Simulation summary

Q: What does r2SCAN give for B1 AlN ([111] axis strained uniaxially by -0.8%)?
A: The energy relative to the unstrained cell is 1.282 meV/atom and the uniaxial stress, positive in tension is -5.871 GPa.

Q: What does r2SCAN give for SnGeSi6 [P-42m] (-2.4% biaxial strain in the (001) plane)?
A: The energy relative to the unstrained cell is 13.23 meV/atom and the mean in-plane stress, positive in tension is -4.100 GPa.

Task: estimate the optB88-vdW result for monoclinic LiHSe [Cc, monoclinic] ([001] axis strained uniaxially by -0.8%).
Answer: energy relative to the unstrained cell 0.098 meV/atom and uniaxial stress, positive in tension -0.202 GPa

Q: What does rMS-RPBEl give for tetragonal MgAg₂SnSe₄ [I4̄2m, tetragonal] (biaxial ε∥ = +0.5%, (100) plane)?
A: The energy relative to the unstrained cell is 0.157 meV/atom and the mean in-plane stress, positive in tension is 0.191 GPa.

Task: estimate the GFN1-xTB (tight binding) result for In3Al2P4Sb [R3m] (+1.5% biaxial strain in the (0001) plane).
Answer: energy relative to the unstrained cell 4.168 meV/atom and mean in-plane stress, positive in tension 1.752 GPa

Q: What does sX-LDA give for tetradymite-type Sb₂SeTe₂ (+4.5% shear, axes [11̄00] and [0001])?
A: The energy relative to the unstrained cell is 3.830 meV/atom and the shear stress is 0.824 GPa.

Q: What does MS1 give for rhombohedral PbSnS₂ [R3̄m, rhombohedral] (biaxial ε∥ = +1%, (0001) plane)?
A: The energy relative to the unstrained cell is 1.210 meV/atom and the mean in-plane stress, positive in tension is 0.818 GPa.

Q: What does Stillinger-Weber (force field) give for tetragonal ordered HgS₀.₂₅Se₀.₂₅Te₀.₅ [I4̄2m, tetragonal] ([110] axis strained uniaxially by +2.4%)?
A: The energy relative to the unstrained cell is 2.407 meV/atom and the uniaxial stress, positive in tension is 1.095 GPa.

Task: estimate the rVV10 result for trigonal ordered SbSeBr₀.₂₅Cl₀.₇₅ [P3m1, trigonal] (-3.6% [11̄00] uniaxial strain, lateral dimensions fixed).
Answer: energy relative to the unstrained cell 7.913 meV/atom and uniaxial stress, positive in tension -2.483 GPa

Task: estimate the PET-MAD-S 1.6+D3(BJ) (machine-learned potential) result for tetragonal LiHg₂AlSe₄ [I4̄, tetragonal] (biaxial ε∥ = +2%, (110) plane).
Answer: energy relative to the unstrained cell 5.281 meV/atom and mean in-plane stress, positive in tension 1.598 GPa

Task: estimate the PET-OMat-S (machine-learned potential) result for PdNi2Al [P4/mmm] (-1% uniaxial strain along [001]).
Answer: energy relative to the unstrained cell 0.482 meV/atom and uniaxial stress, positive in tension -1.231 GPa

Task: estimate the MACE-MPA-0 (machine-learned potential) result for orthorhombic Ga₅AlP₄Sb₂ [Pmm2, orthorhombic] (biaxial ε∥ = +0.75%, (001) plane).
Answer: energy relative to the unstrained cell 0.781 meV/atom and mean in-plane stress, positive in tension 0.708 GPa

Task: estimate the PET-OMAD-S (machine-learned potential) result for InGa2NAs2 [Imm2] (+2.25% shear strain between [100] and [001]).
Answer: energy relative to the unstrained cell 1.399 meV/atom and shear stress 1.041 GPa

Task: estimate the PBEsol result for orthorhombic Ba₂In₂O₅ [Ima2, orthorhombic] ([100] axis strained uniaxially by +2.4%).
Answer: energy relative to the unstrained cell 2.573 meV/atom and uniaxial stress, positive in tension 2.069 GPa

Task: estimate the MS1 result for ZnSiO₃ ilmenite ([11̄00] axis strained uniaxially by -2.25%).
Answer: energy relative to the unstrained cell 4.627 meV/atom and uniaxial stress, positive in tension -6.887 GPa

Q: What does PBEsol give for tetragonal Mg₂ZnN₂ [I4/mmm, tetragonal] ([100] axis strained uniaxially by -1%)?
A: The energy relative to the unstrained cell is 0.958 meV/atom and the uniaxial stress, positive in tension is -2.486 GPa.

Task: estimate the PET-OMAD-S+D3(BJ) (machine-learned potential) result for tetragonal Bi₃S₃O₂ [I4/mmm, tetragonal] ([100] axis strained uniaxially by -3%).
Answer: energy relative to the unstrained cell 4.472 meV/atom and uniaxial stress, positive in tension -2.539 GPa

Task: estimate the SevenNet-l3i5 (machine-learned potential) result for monoclinic ordered Ga₀.₂₅Al₀.₇₅As₀.₇₅Sb₀.₂₅ [Cm, monoclinic] (biaxial ε∥ = -0.5%, (100) plane).
Answer: energy relative to the unstrained cell 0.463 meV/atom and mean in-plane stress, positive in tension -0.597 GPa

Task: estimate the PBEsol result for cubic Si [Ia3̄, cubic] (biaxial ε∥ = -0.8%, (001) plane).
Answer: energy relative to the unstrained cell 1.308 meV/atom and mean in-plane stress, positive in tension -1.493 GPa

Task: estimate the PBEsol+D3 result for CuAgIn2Se2Te2 [P1] (+0.75% shear strain between [010] and [100]).
Answer: energy relative to the unstrained cell 0.110 meV/atom and shear stress 0.166 GPa

Task: estimate the SevenNet-l3i5 (machine-learned potential) result for rhombohedral B₂NP [R3m, rhombohedral] (biaxial ε∥ = +3%, (101̄0) plane).
Answer: energy relative to the unstrained cell 26.54 meV/atom and mean in-plane stress, positive in tension 16.55 GPa

Task: estimate the SevenNet-0 (machine-learned potential) result for hexagonal WC [P6̄m2, hexagonal] (+2.4% [0001] uniaxial strain, lateral dimensions fixed).
Answer: energy relative to the unstrained cell 15.08 meV/atom and uniaxial stress, positive in tension 18.89 GPa

Task: estimate the GFN1-xTB (tight binding) result for Sn2Si7C [R3m] (-0.75% biaxial strain in the (0001) plane).
Answer: energy relative to the unstrained cell 1.349 meV/atom and mean in-plane stress, positive in tension -1.189 GPa

Q: What does MS-B86bl give for orthorhombic Ga₅AlN₆ [Cmmm, orthorhombic] (biaxial ε∥ = +1%, (001) plane)?
A: The energy relative to the unstrained cell is 2.221 meV/atom and the mean in-plane stress, positive in tension is 3.378 GPa.

Q: What does r2SCAN give for tetragonal Ta₂Co [I4/mcm, tetragonal] (biaxial ε∥ = -1%, (110) plane)?
A: The energy relative to the unstrained cell is 3.032 meV/atom and the mean in-plane stress, positive in tension is -3.245 GPa.

Q: What does PBEsol give for orthorhombic HfNi₅ [Cmmm, orthorhombic] (biaxial ε∥ = -1.5%, (100) plane)?
A: The energy relative to the unstrained cell is 4.275 meV/atom and the mean in-plane stress, positive in tension is -4.174 GPa.

Task: estimate the r2SCAN result for tetragonal BaAgSeF [P4/nmm, tetragonal] ([100] axis strained uniaxially by +3%).
Answer: energy relative to the unstrained cell 4.265 meV/atom and uniaxial stress, positive in tension 2.021 GPa

Q: What does r2SCAN give for AlB4N5 [R3m] (+1% biaxial strain in the (0001) plane, other dimensions held)?
A: The energy relative to the unstrained cell is 3.204 meV/atom and the mean in-plane stress, positive in tension is 8.110 GPa.

Task: estimate the PBEsol result for tetragonal VPd₂Au [P4/mmm, tetragonal] ([100] axis strained uniaxially by -1.5%) (remark: doubtful).
Answer: energy relative to the unstrained cell 2.746 meV/atom

Task: estimate the rVV10 result for trigonal Se [P3121] (+1.5% uniaxial strain along [1-100], other dimensions held) (remark: doubtful: it relaxed to a cell whose proportions differ from the given one's by over 8%).
Answer: energy relative to the unstrained cell 0.576 meV/atom and uniaxial stress, positive in tension 0.447 GPa

Q: What does PET-OMat-S (machine-learned potential) give for orthorhombic TaNi₅ [Cmmm, orthorhombic] (biaxial ε∥ = -1.5%, (001) plane)?
A: The energy relative to the unstrained cell is 4.753 meV/atom and the mean in-plane stress, positive in tension is -4.444 GPa.

Q: What does LDA give for orthorhombic Cu₂SiS₃ [Cmc2₁, orthorhombic] (+2% [100] uniaxial strain, lateral dimensions fixed)?
A: The energy relative to the unstrained cell is 3.278 meV/atom and the uniaxial stress, positive in tension is 3.116 GPa.